Calculated properties

When a neutral Te vacancy (site 4 of 6) in a sheet of BiSb₃Te₆ (relative to the pure elements, supercell of 20 atoms) is calculated with PET-OMat-S+D3(BJ) (machine-learned potential), the formation energy is 1.98 eV.
When CInNbSc in P6₃mc, hexagonal is calculated with DFT (r2SCAN) (remark: doubtful: it includes the strain energy of another functional's geometry), the formation energy is -0.69 eV/atom.
We ran PET-OMAD-S (machine-learned potential) on Bi2Sb2SeTe5 in Pm (remark: doubtful: it includes the strain energy of another functional's geometry) and found that its formation energy is -0.20 eV/atom.
When a vanadium atom occupying a Hf lattice site in HfTi₃ in P4/mmm, tetragonal (1 of 8 replaced) is calculated with DFT (PBE), the density of states within about 0.4 eV of the Fermi level is 1.643 states/eV per atom.
When GeMoSi in Cmmm, orthorhombic is calculated with optB88-vdW (remark: doubtful: it includes the strain energy of another functional's geometry), the formation energy is -0.13 eV/atom.
We ran PET-OMat-S (machine-learned potential) on Al₁₂Cu₃Pt in Im3̄m, cubic and found that its shear modulus (Hill average) is 20.40 GPa, its Young's modulus (Hill average) is 57.51 GPa, its highest zone-centre vibration of the computed cell is 336.6 cm⁻¹, its energy of mixing from CuAl3 and PtAl3 in the Pm-3m structure is 5.561 meV/atom, its Poisson's ratio (Hill average) is 0.410 and its longitudinal speed of sound in a polycrystal is 5.218 km/s.
When HgSeTeZn in R3m, rhombohedral is calculated with PBEsol+D3(BJ), the volume is 27.4 Å³/atom.
We ran DFT (PBEsol) on CuPSiZr in P4/nmm, tetragonal and found that its density of states within about 0.2 eV of the Fermi level is 0.168 states/eV per atom.
We ran SevenNet-l3i5 (machine-learned potential) on NbO₈TiVW in Pmmm, orthorhombic (remark: doubtful: it relaxed to a cell whose proportions differ from the given one's by over 8%) and found that its transverse speed of sound in a polycrystal is 3.222 km/s and its elastic Debye temperature is 477.9 K.
When a (101̄0)-oriented hcp Pd surface in P6₃/mmc, hexagonal (7.1 Å slab) is calculated with DFT (r2SCAN), the density of states within about 0.4 eV of the Fermi level is 1.671 states/eV per atom.
We ran WC on a two-dimensional structure of PbSe in Cmcm, orthorhombic (1-layer-thick film) and found that its electron affinity is 3.23 eV. Experimentally, PbSe (Fm-3m) has an electron affinity of 4.2 eV.
When a neutral Al vacancy (next to 4 As) in Al₃As₂Sb in P3m1, trigonal (24-atom supercell) is calculated with DFT (r2SCAN), the calculated widest gap near the Fermi level is 1.216 eV and the calculated gap between filled and empty levels is 0.000 eV.